Calculated properties

When neutral iron on the molybdenum site (FeMo) in Mo$_{2}$FeCsO$_{8}$ in P-3 (periodic cell with 36 atoms) is calculated with DFT (PBEsol) (remark: not the ground state), the theoretical HOMO-LUMO energy gap ΔE$_{HL}$ is 0.302 eV. We ran PBEsol+DMFT on GaCu$_{2}$LiS$_{4}$ in Fmm2 and found that its largest lasting magnetic moment of any d shell in the paramagnetic regime is 0.055 μ_B, its max. instantaneous d moment is 0.534 μ_B and its mass enhancement m*/m is 1.043. When the (100) surface of PdK$_{2}$S$_{2}$ in Immm (slab thickness = 10.8 Å) is calculated with MACE-MPA-0 (machine-learned potential), the surface energy is 0.69 J m⁻². We ran PBEsol+DMFT on Nb substituting for Pb in rock-salt PbTe in Fm-3m (1 in 16) and found that its largest lasting magnetic moment of any d shell in the paramagnetic regime is 2.903 μ_B and its max. instantaneous d moment is 3.115 μ_B. We ran optB86b-vdW on a tin substitutional on arsenic (SnAs) (next to 4 Al) in Al$_{3}$InAs$_{2}$Sb$_{2}$ in P3m1 (substituted fraction x = 1/8) (remark: doubtful: it includes the strain energy of another functional's geometry) and found that its substitution energy is 1.30 eV. We ran MACE-MPA-0+D3(BJ) (machine-learned potential) on Ca$_{2}$RbCs$_{3}$H$_{8}$ in Amm2 and found that its transverse elastic wave velocity in the polycrystal is 2.018 km s⁻¹ and its θ$_{D}$^el is 239.5 K. We ran r2SCAN meta-GGA on a neutral vacant arsenic site (VAs) (site 1 of 2) in Al$_{7}$P$_{5}$As$_{2}$ in R3m (periodic cell with 56 atoms) and found that its average outward displacement of the defect's nearest neighbors is -0.227 Å and its displacement d$_{max}$ of the most displaced host atom is 0.454 Å. We ran HISS on a neutral vacant silver site (VAg) (next to 8 Ag and 4 Pd) in Ag$_{5}$Pd$_{2}$ in P-1 (periodic cell with 28 atoms) and found that its density of states within about 0.4 eV of the Fermi energy is 0.201 states/eV per atom. We ran DFT (PBEsol) on a neutral vacant oxygen site (VO) (site 1 of 2) in Cr$_{2}$CaSrO$_{8}$ in I-4m2 (relative to the pure elements, supercell of 36 atoms) and found that its energy of formation is 3.76 eV. We ran HSE06 hybrid DFT on a lanthanum substitutional on yttrium (LaY) in Cu$_{2}$YMg in Fm-3m (substituted fraction x = 1/8) and found that its density of states within about 0.4 eV of the Fermi energy is 0.592 states/eV per atom. We ran HSE06 hybrid DFT on the (11-20) surface of LaCsTe$_{2}$ in R-3m (slab thickness = 11.7 Å) and found that its surface energy is 0.41 J m⁻². We ran r2SCAN meta-GGA on a zinc substitutional on gallium (ZnGa) in Ga$_{2}$Pt$_{9}$Fe in P4/mmm (substituted fraction x = 1/8) (remark: not the ground state) and found that its unit-cell edge length a is 3.901 Å, its c lattice constant is 11.70 Å, its ⟨d$_{NN}$⟩ (dopant site, 12-fold coordination) is 2.767 Å and its relative change in volume per atom is -0.122 %. We ran DFT (PBEsol) on CdMg$_{5}$YLa in P4/mmm and found that its bulk modulus is 43 GPa. When NbRbCl$_{6}$ in R-3 is calculated with MS0, the harmonic mean of the directional hole effective masses is 7.130 m_e. We ran DFT (PBEsol) on a niobium substitutional on iron (NbFe) in L10 FeNi (substituted fraction x = 1/16) and found that its substitution energy is -0.31 eV. When a neutral vacant lanthanum site (VLa) in La$_{2}$PoH$_{4}$ in R-3m (periodic cell with 49 atoms) is calculated with r²SCAN+D3(BJ)-ATM, the theoretical width of the largest electronic gap close to E$_{F}$ is 1.393 eV and the theoretical HOMO-LUMO energy gap ΔE$_{HL}$ is 0.000 eV. We ran WC on neutral indium on the platinum site (InPt) in InPtRh$_{2}$ in I4/mmm (periodic cell with 32 atoms) and found that its density of states within about 0.4 eV of the Fermi energy is 0.980 states/eV per atom. We ran HSE06 hybrid DFT on Cr substituting for Ti in LiNbO3-type ZnTiO3 in R3c (1 in 8) and found that its theoretical width of the largest electronic gap close to E$_{F}$ is 2.421 eV, its theoretical HOMO-LUMO energy gap ΔE$_{HL}$ is 2.421 eV, its net spin magnetic moment per cell is 2 μ_B and its maximum local spin moment is 1.756 μ_B. In experiments on undoped ZnTiO3 (R-3), the band gap is 3.1 eV. When AuCu2Zn in Pmm2 is calculated with vdW-DF-C09 (remark: doubtful: it includes the strain energy of another functional's geometry), the formation enthalpy is -0.10 eV atom⁻¹. When a sheet of BiInSb2Se6 in Cm (1 layer) is calculated with SCAN+rVV10 (remark: doubtful), the electron affinity χ is 4.71 eV. We ran r2SCAN meta-GGA on In substituting for Co in Co2FeAl in Fm-3m (1 in 16) (remark: doubtful) and found that its density of states within about 0.4 eV of the Fermi energy is 0.306 states/eV per atom. When Mn substituting for Ni in MgNi2 in Fd-3m (1 in 16) is calculated with r2SCAN meta-GGA, the density of states within about 0.4 eV of the Fermi energy is 0.814 states/eV per atom, the spin polarization P close to the Fermi level is -3.05 % and the maximum local spin moment is 3.526 μ_B. We ran HSE06 hybrid DFT on the (10-11) surface of Ni$_{6}$MgGe$_{6}$ in P6/mmm (slab thickness = 11.4 Å) and found that its density of states within about 0.2 eV of the Fermi energy is 0.292 states/eV per atom. We ran HSE06 hybrid DFT on the (010) surface of rubidium ozonide in P2$_{1}$/c (slab thickness = 11.3 Å) and found that its theoretical minimum direct band gap is 0.584 eV.